DFT results

polar orthorhombic (Pca21) Hf0.5Zr0.5O2 with Ce on 12.5% of the cation sites, (111) film at -2% biaxial strain, one quasi-random Hf14Zr14Ce4O64 cell, lowest unconstrained path found for polarization reversal in 32 formula units by r²SCAN+rVV10 -> volume per cation at the transition state 34.13 Å3, theoretical band-gap energy (at the transition state) 2.47 eV
o-ZrO2 (Pca2₁, polar), (011) film at +3% biaxial strain, uniform polarization reversal with oxygen crossing the cation planes, through Pbcm by r²SCAN+rVV10 -> volume per cation at the transition state 34.03 Å3, theoretical band-gap energy (at the transition state) 4.41 eV
polar orthorhombic (Pca21) Hf0.75Zr0.25O2 with Ti on 3.12% of the cation sites, stress-free, one quasi-random Hf23Zr8TiO64 cell by r²SCAN+rVV10 -> unit-cell volume per cation site 33.16 Å3, mean polar shift of the anions from ideal fluorite positions 0.285 Å
wurtzite AlN with Zn on 16.7% of the cation sites and Ti on 16.7% of the cation sites, (0001) film at -3% biaxial strain, one quasi-random Al32Zn8Ti8N48 cell, lowest unconstrained path found for polarization reversal in 48 formula units by r²SCAN+rVV10 -> volume per cation at the transition state 21.38 Å3, lattice parameter ratio c/a of the transition-state structure 1.709, theoretical band-gap energy (at the transition state) 1.43 eV
wurtzite-type GaN with lithium substituted on 2.08% and silicon on 4.17% of the cation sites, stress-free, one quasi-random Ga45Si2LiN48 cell, uniform polarization reversal through the layered hexagonal structure by r²SCAN+rVV10 -> volume per cation at the transition state 21.94 Å3, lattice parameter ratio c/a of the transition-state structure 1.421, theoretical band-gap energy (at the transition state) 1.86 eV
rock salt AlN with Si on 8.33% of the cation sites and C on 8.33% of the anion sites, stress-free, one quasi-random Al44Si4C4N44 cell by r²SCAN+rVV10 -> unit-cell volume per cation site 16.46 Å3
HfO2 (polar orthorhombic Pca2₁) doped with La on 6.25% of the cation sublattice and charge-balanced by vacancies on 1.56% of O sites, clamped to the polar phase's (111) plane at -2% biaxial strain, in its own lowest orientation, one quasi-random Hf30La2O63 cell by r²SCAN+rVV10 -> unit-cell volume per cation site 33.17 Å3, σ_in-plane, mean (+ tensile, − compressive) -7.5 GPa
wurtzite-type Al0.75Sc0.25N with calcium substituted on 4.17% and hafnium on 4.17% of the cation sites, stress-free, one quasi-random Al32Sc12Hf2Ca2N48 cell, lowest unconstrained path found for polarization reversal in 48 formula units by r²SCAN+rVV10 -> volume per cation at the transition state 23.45 Å3, lattice parameter ratio c/a of the transition-state structure 1.503, theoretical band-gap energy (at the transition state) 3.04 eV
ZrO2 (polar orthorhombic Pca2₁) doped with Nd on 6.25% of the cation sublattice and charge-balanced by vacancies on 1.56% of O sites, (111) film at 0% biaxial strain, one quasi-random Zr30Nd2O63 cell, uniform polarization reversal through the tetragonal structure by r²SCAN+rVV10 (remark: 4f levels left out) -> volume per cation at the transition state 34.53 Å3, theoretical band-gap energy (at the transition state) 3.87 eV
wurtzite ZnO with Cd on 25% of the cation sites, (0001) film at 0% biaxial strain, one quasi-random Zn36Cd12O48 cell, lowest unconstrained path found for polarization reversal in 48 formula units by r²SCAN+rVV10 -> volume per cation at the transition state 25.69 Å3, lattice parameter ratio c/a of the transition-state structure 1.622, theoretical band-gap energy (at the transition state) 0.76 eV
cation-codoped polar orthorhombic ZrO2 containing La (9.38% of cation sites) and V (9.38% of cation sites), stress-free, one quasi-random Zr26La3V3O64 cell, uniform polarization reversal with the polar and spacer layers swapping roles by r²SCAN+rVV10 (remark: the polar phase is strongly distorted) -> volume per cation at the transition state 35.25 Å3, theoretical band-gap energy (at the transition state) 2.45 eV
HfO2 (polar orthorhombic Pca2₁) doped with Y on 6.25% of the cation sublattice and charge-balanced by vacancies on 1.56% of O sites, (001) film at +1% biaxial strain, one quasi-random Hf30Y2O63 cell, uniform polarization reversal with oxygen crossing the cation planes, through Pbcm by r²SCAN+rVV10 -> volume per cation at the transition state 33.06 Å3, theoretical band-gap energy (at the transition state) 3.76 eV